Calculated properties

[B3LYP] HfO2 in P42/nmc, +0.8% uniaxial strain along [100]: computed direct gap E_g,dir = 6.663 eV; vs experiment: unstrained HfO2 (phase not stated): smallest direct gap 5.9 eV
[PBEsol] ordered GeS₀.₅Se₀.₅, free-standing 2D crystal: computed direct gap E_g,dir = 1.071 eV
[PBEsol] AsB₃P₂ in I4̄m2, -0.5% axial strain in the [100] direction: lowest optical-branch frequency at the BZ center (negative for an imaginary mode) = 208.6 cm^-1
[GFN1-xTB (tight binding)] Ge2Si in I-4m2: lowest optical-branch frequency at the BZ center (negative for an imaginary mode) = 69.32 cm^-1
[r²SCAN+rVV10] CdPbSSe in R3m, +3% (0001) biaxial strain, out-of-plane dimension fixed: computed direct gap E_g,dir = 1.409 eV
[rigid-ion Morse (force field)] Cu₂MgO₄Si in P3̄m1: cell volume per atom = 11.0 Å³ per atom
[GFN1-xTB (tight binding)] ordered Ge₀.₅Si₀.₅C in P3m1, under biaxial strain of -1% in the (0001) plane: cell volume per atom = 11.6 Å³ per atom
[PBEsol] ordered Na₀.₅Li₀.₅CuSe in P4mm, -3% axial strain in the [001] direction: computed direct gap E_g,dir = 0.356 eV